With r2SCAN+U, we obtain for the (110) Sr3Fe2O5 surface in Cmmm (a half-occupied layer of Sr termination above O, Sr and O) an outer atoms move out from slab middle (Sr) of -0.10 Å.
With HSE06, we obtain for Mg migration by the vacancy mechanism in ZnS (zinc-blende, on Zn's site, paired with a vacancy of Zn, charge -2) (remark: this method missed its lab check) a migration barrier (in all three dimensions) of 1.29 eV.
With r2SCAN+U, we obtain for the (110) surface of CsCrP2O7 in P21/c (ending in O over CsO and Cs) a surface energy of 0.5 J/m².
Calculations on Ag2FeF6 in C2/m with r2SCAN yield a volume of 14 Å³ per atom.
With r2SCAN, we obtain for the (100) CrNiP surface in Pnma (Cr termination above Ni) a moment within spheres of topmost atoms (Cr) of 3.23 μB.
Calculations on tin replacing bismuth (Sn(Bi)) in LaBiCu2O2S2 in P4mm with r2SCAN with HSE06 band edges yield a transition level above valence band (0/-1) of 0.02 eV and a transition level below conduction band (0/-1) of 1.40 eV.
Calculations on a random solid solution of Sn(S1−xOx)2 (x = 0.128) in P-3m1 with r2SCAN+rVV10 yield a mixing energy of 27.9 meV/atom, an interaction parameter of 0.374 eV per shared site, a density of 4.42 g/cm³ and a volume above Vegard's law of 3.6 %.
Calculations on the (010) CsB9H14 surface in P-1 (H termination above BH2) with r2SCAN yield an outer atoms move out from slab middle (H) of 0.05 Å.